Simulation summary

vacant O site in amorphous In–W–Zn oxide (In:W:Zn = 3:1:2), E_F = E_C, 24 sampled sites capable of trapping electrons
functional: HSE06 hybrid DFT
remark: a learned potential made the glass; not checked against measurements; single trapped electrons weren't searched, and may be lower in hybrids
fraction of sites with thermodynamically stable charge state 0: 75 %
fraction of sites with thermodynamically stable charge state +2: 25 %